Crystal	Space group	Theory	Spacing between the uppermost valence band and the next one of like spin [eV]
Co3OF5	Pmn2_1	r2SCAN+U	0.00
Ca4Ce3NpN8 (calcium cerium neptunium nitride)	R-3m	r²SCAN	0.02
Tl3NpSb3S8	R-3m	r2SCAN+rVV10	0.08
RbMnBi	P4/nmm	r2SCAN+rVV10	0.00
CmCd3P3	P63/mmc	r²SCAN	0.00
TlRuCl6 (thallium ruthenium chloride)	R-3m	r2SCAN+rVV10	0.09
KPtH2Cl8	P-1	r2SCAN+rVV10	0.00
LiSc3Pu3S8 (lithium scandium plutonium sulfide)	R-3m	r²SCAN	0.00